{"compound": "TiZnNa2O4", "space_group": "I-4, tetragonal", "method": "HSE06 hybrid DFT", "calculated energy gap [eV]": 5.16}
{"compound": "Cu2LuCeO2S2", "space_group": "P4mm, tetragonal", "method": "HSE06 hybrid DFT", "calculated energy gap [eV]": 2.33}
{"compound": "C14H10BrN3O3S", "space_group": "P-1, triclinic", "method": "HSE06 hybrid DFT", "calculated energy gap [eV]": 2.58}
{"compound": "Rb3Se2S", "space_group": "P-62m, hexagonal", "method": "r2SCAN+rVV10", "calculated energy gap [eV]": 1.19}
{"compound": "Fe4Mo", "space_group": "I4/m, tetragonal", "method": "r2SCAN meta-GGA", "calculated energy gap [eV]": 0.00}
{"compound": "YbNaCs2Br6", "space_group": "Fm-3m, cubic", "method": "HSE06 hybrid DFT", "calculated energy gap [eV]": 2.63}
{"compound": "Cu2ErPrO2S2", "space_group": "P4mm, tetragonal", "method": "HSE06 hybrid DFT", "remark": "4f levels left out", "calculated energy gap [eV]": 2.61}
{"compound": "La3SbS2", "space_group": "Immm", "method": "HSE06 hybrid DFT", "calculated energy gap [eV]": 0.00}
{"compound": "BiRuAs", "space_group": "P21/c, monoclinic", "method": "r2SCAN meta-GGA", "calculated energy gap [eV]": 0.00}
{"compound": "AlZrSi", "space_group": "Cmcm, orthorhombic", "method": "r2SCAN meta-GGA", "calculated energy gap [eV]": 0.00}
{"compound": "ZnAu4Cu2", "space_group": "I4/mmm, tetragonal", "method": "HSE06 hybrid DFT", "calculated energy gap [eV]": 0.00}
{"compound": "Na2Se·5H2O", "space_group": "Cmcm", "method": "HSE06 hybrid DFT", "calculated energy gap [eV]": 4.32}
{"compound": "Cu2CeRbF8", "space_group": "I422, tetragonal", "method": "HSE06 hybrid DFT", "calculated energy gap [eV]": 1.85}
{"compound": "MgCrF5", "space_group": "Immm", "method": "HSE06 hybrid DFT", "calculated energy gap [eV]": 5.54}
{"compound": "ordered BaHf0.5Ti0.5N2", "space_group": "P4mm, tetragonal", "method": "GW (G₀W₀@r2SCAN)", "calculated energy gap [eV]": 2.10}
{"compound": "ZrK2Br4Cl2", "space_group": "C2/m, monoclinic", "method": "HSE06 hybrid DFT", "calculated energy gap [eV]": 3.87}